Calculated properties

formula & system & functional & remark & net growth per cycle of iridium at a deposition temperature of 300 °C [atoms/nm²] \\
\hline
thermal ALD of Ir on Ir(100) using Ir(C$_{2}$H$_{4}$)$_{2}$(acac) and N$_{2}$H$_{4}$ & doses: 10 Pa for 2 s then 100 Pa for 10 s, with 5 s purges, acac: acetylacetonate & a mean-field microkinetic model on r²SCAN+rVV10//rev-vdW-DF2 (worse than guessing on published processes) & this model missed its lab check; the precursor already loosens a ligand as it lands; the model has no sink for the precursor's carbon, so any that stays limits growth; saturation is unsure, as dense layers rebuild the surface; no growth of Ir; that may be false, as this functional puts deposition too far uphill & 0.021 \\